Calculated properties

intermetallic TiW (Cmmm) by DFT-PBEsol → longest distance from Ti to its first shell of neighbours 2.744 Å